DFT-r2SCAN run on BaGeTe2 (R-3m, No. 166) finished: ion-clamped dielectric constant = 11.05, frequency of the lowest Γ-point optical mode = -32 cm⁻¹, highest phonon frequency at Γ with the non-analytical term correction = 152 cm⁻¹
DFT-PBEsol run on TiSnO4 (P2/c, No. 13) finished: ion-clamped dielectric constant = 5.88, frequency of the lowest Γ-point optical mode = 137 cm⁻¹, highest phonon frequency at Γ with the non-analytical term correction = 767 cm⁻¹
DFT-r2SCAN run on NaLi2Zn3P3 (Imm2, No. 44) finished: ion-clamped dielectric constant = 8.89
DFT-r2SCAN run on Ba2Cu2ZrS5 (C2/m, No. 12) finished: ion-clamped dielectric constant = 7.94
DFT-HSE06 run on Ba(N3)2 (C2/m) finished: ion-clamped dielectric constant = 2.61, frequency of the lowest Γ-point optical mode = 99 cm⁻¹, highest phonon frequency at Γ with the non-analytical term correction = 2316 cm⁻¹
DFT-r2SCAN run on M-YTaO4 finished: ion-clamped dielectric constant = 4.31
DFT-r2SCAN run on MgSb2O6 (P4_2/mnm, No. 136) finished: ion-clamped dielectric constant = 3.82, frequency of the lowest Γ-point optical mode = 114 cm⁻¹, highest phonon frequency at Γ with the non-analytical term correction = 799 cm⁻¹, mean infrared-active phonon frequency = 340 cm⁻¹
DFT-r2SCAN run on Na11Te4F3 (I4mm, No. 107) finished: ion-clamped dielectric constant = 3.82, lowest optic-mode frequency ω_opt,min = 37 cm⁻¹, highest phonon frequency at Γ with the non-analytical term correction = 333 cm⁻¹, in-phase vibration frequency of Na and its periodic replicas = 164 cm⁻¹
DFT-r2SCAN run on Na3TlCl4 (Pm-3m, No. 221) finished: ion-clamped dielectric constant = 3.03, lowest optic-mode frequency ω_opt,min = 10 cm⁻¹, highest phonon frequency at Γ with the non-analytical term correction = 229 cm⁻¹, in-phase vibration frequency of Na and its periodic replicas = 103 cm⁻¹
DFT-r2SCAN run on CsHfF5 (Pnma, No. 62) finished: ion-clamped dielectric constant = 2.10, frequency of the lowest Γ-point optical mode = -45 cm⁻¹, highest phonon frequency at Γ with the non-analytical term correction = 642 cm⁻¹
DFT-r2SCAN run on Mg2B24C (P-4n2, No. 118) finished: ion-clamped dielectric constant = 7.82, frequency of the lowest Γ-point optical mode = 140 cm⁻¹, highest phonon frequency at Γ with the non-analytical term correction = 1121 cm⁻¹
DFT-r2SCAN run on CsGaSe2-mC16 (C2/c) finished: ion-clamped dielectric constant = 4.18
DFT-r2SCAN run on La4Bi2S9 (Pnma, No. 62) finished: ion-clamped dielectric constant = 8.56
DFT-r2SCAN run on Na4Zr2Si3O12 (R-3c, No. 167) finished: ion-clamped dielectric constant = 2.93, lowest optic-mode frequency ω_opt,min = 43 cm⁻¹, highest phonon frequency at Γ with the non-analytical term correction = 1103 cm⁻¹, inverse effective dielectric constant (1/ε∞ − 1/ε_0) = 0.258
DFT-r2SCAN run on Li2ZrN2 (P-3m1, No. 164) finished: ion-clamped dielectric constant = 6.81, lowest optic-mode frequency ω_opt,min = 199 cm⁻¹, highest phonon frequency at Γ with the non-analytical term correction = 693 cm⁻¹, refractive index for light polarised along the slowest principal axis = 2.78, largest principal value of Z*(Zr) = 6.17 e
DFT-r2SCAN run on CsYO2 (P6_3/mmc, No. 194) finished: ion-clamped dielectric constant = 3.82, frequency of the lowest Γ-point optical mode = 45 cm⁻¹, highest phonon frequency at Γ with the non-analytical term correction = 499 cm⁻¹